Simulation summary

compound, space group, system, functional, remark, substitutional energy [eV]
K2CaHfSe4, P2/m, "Sb substituting for Ca, 1 in 4", MACE-MPA-0 (machine-learned potential), -, 3.73
Pt2Al3, P-3m1, "V substituting for Al (11-fold site), 1 in 27", MACE-MPA-0 (machine-learned potential), -, 1.63
Ba2Sr2Sb2O, "I4/mmm, tetragonal", "point defect Bi_Sb, 1 in 10", BLYP, doubtful: it includes the strain energy of another functional's geometry, 0.37
MgWPt2, "P4/mmm, tetragonal", "point defect Ag_Mg, 1 in 8", SevenNet-l3i5 (machine-learned potential), -, 0.91
SrAu2Ag2, "I4/mmm, tetragonal", "point defect Cu_Ag, 1 in 10", r2SCAN+SOC, -, 0.32
TiWMn4, F-43m, "Mg substituting for Ti, 1 in 4", AM05, doubtful: it includes the strain energy of another functional's geometry, 1.52
ordered Sn0.1875Si0.3125Ge0.5, "Pm, monoclinic", "point defect Ga_Si (site 3 of 5), 1 in 10", r2SCAN+rVV10, -, -0.19
HfV3In2C2, "P3m1, trigonal", "point defect Ti_V (site 3 of 3), 1 in 12", r2SCAN+SOC, -, -0.85
SiGe, P-4m2, "C substituting for Ge (next to 2 Ge and 2 Si), 1 in 32", HSE06, -, 1.84
MgMoN2, "P63/mmc, hexagonal", "point defect Ru_Mg, 1 in 8", r2SCAN+rVV10, -, 4.96
Ag2CuAsS4, I-4, "Pb substituting for Ag (site 1 of 2), 1 in 8", PET-OMAD-S (machine-learned potential), -, 0.19
scheelite-type BaWO4, "I41/a, tetragonal", "point defect Ca_Ba, 1 in 4", GGA-PBEsol, -, 0.52